We ran RPBE//rev-vdW-DF2 on the surface reaction Rh(cyclo[C(CHCH3)CHCHCHCH])(chd)(ads) → Rh(chd)(ads) + cyclo[C(CHCH3)CHCHCHCH](ads) on Rh(211) (chd: 1,3-cyclohexadiene) and found that its energy barrier for the surface reaction from the adsorbed initial state is 0.37 eV.
We ran optB88-vdW//rev-vdW-DF2 on the reaction H2* → 2 H* on Ru(0001) precovered with 2.5 acac per nm² (1.59 nm² cell, acac: acetylacetonate) (remark: the same calculation in rev-vdW-DF2 missed its lab check on clean surfaces' barriers) and found that its energy barrier for the surface reaction from the adsorbed initial state is 0.03 eV, its reverse barrier height, Eb,rev, from products at infinite separation on the surface is 0.73 eV and its energy of the activated complex relative to the reactant in the gas phase is -0.43 eV.
When the reaction Mo(C6H6)2* → Mo(cyclo[CCHCHCHCHCH])(C6H6)* + H* on Mo(110) precovered with 1.1 C6H6 per nm² (supercell area of 1.75 nm²) is calculated with rev-vdW-DF2 (remark: this method missed its lab check on clean surfaces' barriers), the energy barrier for the surface reaction from the adsorbed initial state is 0.75 eV and the change in transition-state energy from the clean surface, with both energies relative to the gas is 0.37 eV.
When CCHCH2CCCH2CH2CHO(ads) → CCHCH2CCCH2CH2CO(ads) + H(ads) on the Ir(211) surface is calculated with optB88-vdW//rev-vdW-DF2 (remark: the same calculation in rev-vdW-DF2 missed its lab check), the energy barrier for the surface reaction from the adsorbed initial state is 0.50 eV.